Calculated properties

Cu4CdSn [P63mc]
functional: G0W0 from r2SCAN
lifetime of electrons at 2 eV by G0W0: 17.7 fs
inelastic mean free path of electrons at 2 eV by G0W0: 14.9 nm
inelastic mean free path of electrons at 5 eV by G0W0: 3.5 nm
lifetime of holes at 2 eV by G0W0: 23.2 fs
inelastic mean free path of holes at 2 eV by G0W0: 3.9 nm

BaSnGeSbAs [P4_2, no. 77], temperature: 300
functional: Boltzmann equation in PBEsol
mean width of the phonons, as a share of their frequency, at 300 K by the Boltzmann equation in PBEsol: 4.10 %
share of the lattice thermal conductivity that is tunnelling between modes at 300 K by the Boltzmann equation in PBEsol: 38.77 %

YThB5 [P21/c], (100) surface
functional: r²SCAN
surface energy: 1.9 J/m2

Nb2Ni [P4_2/mnm, no. 136], (001) surface plane
functional: r²SCAN
work function: 3.9 eV

PbC2NH8I2Br [P1, no. 1]
functional: HSE06 with spin-orbit coupling
share of Rashba's pattern in the valence edge's spins in HSE06: 63 %

HfNb5Mo6 [P-3m1, no. 164]
functional: phonons alone in r2SCAN, at 300 K
mean free path of electrons at 300 K in r2SCAN: 9.5 nm

TmZr3 [P6_3/mmc, no. 194]
functional: r²SCAN
density: 7.42 g/cm³
states at Fermi level: 0.65 per eV per atom

Hf2TaRe3 [R-3m, no. 166]
functional: r²SCAN
bulk modulus: 247 GPa

ullmannite-type IrSbSe
functional: SCAN
volume: 20 Å³/atom

AlMoO2(OH)2 [P2_1, no. 4]
functional: r2SCAN+U
density: 4.74 g/cm³
energy above competing phases: 39 meV/atom

LiAu2Ge [Fm-3m, no. 225]
functional: r²SCAN
volume: 16 Å³/atom

Co7ZnB4 [Amm2, no. 38]
functional: r²SCAN
formation energy: -0.1 eV/atom

Nb2Se [P4/nmm]
functional: r2SCAN, intrinsic part, bands filled at 300 K
spin Hall conductivity in r2SCAN: -390 ħ/e S/cm
spin Hall conductivity in r2SCAN with the spin along its own flow: 513 ħ/e S/cm

Mg7CrSn4N12 [Pmn2_1, no. 31]
functional: r²SCAN
formation energy: -0.6 eV/atom

Ni3ZnGaGe [P-6m2, no. 187]
functional: r²SCAN
volume: 14 Å³/atom

Mg2IrAs [F-43m, no. 216]
functional: r2SCAN+rVV10
density: 8.27 g/cm³
energy above competing phases: 428 meV/atom
cohesive energy: 3.74 eV/atom
states at Fermi level: 0.22 per eV per atom

Na3Cu3SeS2 [Cmcm, no. 63]
functional: HSE
calculated band gap: 1.5 eV

sulfur tetrafluoride (SF4) [P-42_1m, no. 113]
functional: HSE06+D3
formation energy: -1.7 eV/atom

cuprous oxide (Cu2O) [Cmce, no. 64]
functional: r2SCAN+U
calculated band gap: 0.6 eV
expt.: Cu2O (cuprite, Pn-3m): band gap = 2.1 eV

gallium selenide (GaSe) [C2/m, no. 12], bands: hse06, direction: fastest, kelvin: 300, field: 100, length: 50
functional: ensemble Monte Carlo (on r2SCAN's valleys corrected by HSE06)
maximum drift velocity of electrons: 1.02 10⁷ cm/s
field at which electrons reach 90% of their maximum velocity: 22 kV/cm
fall of the electrons' velocity between the field of its maximum and twice that field: 19 %
drift velocity of electrons at 100 kV/cm: 0.73 10⁷ cm/s
mean energy of electrons at 100 kV/cm: 0.398 eV
mean velocity of electrons over their first 50 nm at 100 kV/cm: 1.99 10⁷ cm/s

NaBi3S5 [C2/m, no. 12]
functional: r2SCAN+rVV10
bulk modulus: 39 GPa

V2W2O11 [P-1, no. 2]
functional: r2SCAN+U
electronic permittivity: 5.44
lowest optical vibration: 25 cm⁻¹
highest vibration at Γ, with the longitudinal shift: 1077 cm⁻¹
largest principal refractive index: 2.50
largest principal Born charge of W: 10.92 e

Ag5Zn3Al3 [R3m]
functional: r²SCAN
magnetic moment: 0.0 μB/atom

arsenic telluride (As2Te3) [Pnn2, no. 34], temperature: 300, bands: hse06, carriers: holes, doping: 19
functional: perturbation theory (r2SCAN)
electronic permittivity, as AMSET was given it: 15.6

Sc4Ti3O12 [P-1, no. 2]
functional: Boltzmann equation in r2SCAN
share of the lattice thermal conductivity that is tunnelling between modes at 300 K by the Boltzmann equation in r2SCAN: 36.63 %
ratio of the best direction's lattice thermal conductivity to the worst's at 300 K by the Boltzmann equation in r2SCAN: 1.35
lattice thermal conductivity in its worst direction at 300 K by the Boltzmann equation in r2SCAN: 2.84 W/(m K)
mean width of the phonons, as a share of their frequency, at 300 K by the Boltzmann equation in r2SCAN: 3.81 %
mean lattice thermal conductivity in r2SCAN at 300 K: 3.3 W/(m K)

In2Ga2SnTe4 [C2, no. 5], temperature: 600, bands: hse06, carriers: electrons, doping: 19
functional: r2SCAN's bands fitted to HSE06's (with spin-orbit coupling)
band gap of the bands used, in HSE06 with spin-orbit coupling: 1.14 eV

PbZrO3 [P4/nmm], element: Zr
functional: harmonic phonons in HSE06+D3 (as a correction to r2SCAN+rVV10's)
remark: relaxed again to a c axis 8% shorter than its try's
lowest optical phonon at Γ (negative if imaginary) by HSE06: 56 cm⁻¹
highest phonon at Γ without the LO shift by HSE06: 674 cm⁻¹
lowest phonon among the waves that double the cell (negative if imaginary) by HSE06: -176 cm⁻¹
most imaginary phonon (negative, or 0 if there is none) by HSE06: -176 cm⁻¹
top of the phonon spectrum by HSE06: 682 cm⁻¹

Hg2CdZnS4 [Pmn21]
functional: r2SCAN+rVV10
formation energy: -0.5 eV/atom

MoBO3 [R-3c, no. 167], temperature: 300
functional: r2SCAN+U
share of the heat-carrying phonons' scattering that is by four-phonon collisions at 300 K by the Boltzmann equation in r2SCAN+U: 3.1 %
free path beyond which half of the heat is carried at 300 K by the Boltzmann equation in r2SCAN+U: 94.1 nm

Sb4Te4SeS [R-3m, no. 166]
functional: HSE
calculated least direct gap: 0.40 eV

boron monoxide (BO) [Pnnm, no. 58]
functional: r²SCAN
volume: 11 Å³/atom

Ba6SrYb2Al6O18 [R-3m, no. 166]
functional: r²SCAN
volume: 16 Å³/atom